formula & space group & functional & remark & result \\
\hline
Na3Al3(BO3)4 & F-43c, #219 & r²SCAN & - & formation energy -2.76 eV per atom \\
Ta3Ru4Rh2B6 & P1, #1 & PBE & - & density 11.82 g/cm³; energy above competing phases 0 meV/atom; cohesive energy 7.23 eV/atom; states at Fermi level 0.54 per eV per atom \\
BaTb2ZnO5 & Pnma, #62 & r²SCAN & - & formation energy -3.17 eV per atom \\
AsPO4 & P21 & r²SCAN & without LO-TO splitting & highest zone-center phonon 1151 cm⁻¹ \\